Computed values

## the transition state of the gas-phase protolysis Hf(N(CH3)2)3Cp + CH3OH → Hf(N(CH3)2)2(CH3O)Cp + HN(CH3)2, singlet path
ωB97X-D3(BJ) results
distance between the Hf and N atoms of the bond being broken: 2.25 angstrom
Mayer bond order of the breaking Hf–N bond: 0.63
distance between the H and O atoms of the bond being broken: 1.07 angstrom
Mayer bond order of the breaking H–O bond: 0.67
Hf···O separation in the nascent bond: 2.37 angstrom
Mayer bond order between the bond-forming Hf and O atoms: 0.43

## gas-phase protolytic ligand exchange between HfF4 and HN(CH3)2 forming Hf(N(CH3)2)F3 and HF
ωB97X-D3(BJ) results
length of the newly formed Hf–N bond in the first product: 2.00 angstrom
Mayer bond order (MBO) of the newly formed Hf–N bond in the first product: 1.08
first product's Hirshfeld charge on hafnium: 0.93 e
r_H–F (new bond in product 2): 0.93 angstrom
second-product Mayer bond order for the newly created H–F bond: 0.97

## gas-phase protolytic ligand exchange between HfCl4 and HN(CH3)2 forming Hf(N(CH3)2)Cl3 and HCl
ωB97X-D3(BJ) results
length of the newly formed Hf–N bond in the first product: 1.98 angstrom
Mayer bond order (MBO) of the newly formed Hf–N bond in the first product: 1.20
first product's Hirshfeld charge on hafnium: 0.66 e
r_H–Cl (new bond in product 2): 1.28 angstrom
second-product Mayer bond order for the newly created H–Cl bond: 0.99

## intermediate of the gas-phase silylation Hf(N(CH3)2)4 + SiHCl3 → Hf(N(CH3)2)3(SiCl3) + HN(CH3)2, singlet, whose only reacting bonds are the old Hf-N and the new H-N, off the path
ωB97X-D3(BJ) results
hafnium–nitrogen distance for the bond that the reaction cleaves: 2.43 angstrom
MBO(Hf–N) for the bond broken during the reaction: 0.36
hydrogen–silicon distance for the bond that the reaction cleaves: 3.00 angstrom
MBO(H–Si) for the bond broken during the reaction: 0.00
Hf-Si bond distance (bond that forms during the reaction): 3.80 angstrom
MBO of the Hf–Si bond that forms in the reaction: 0.00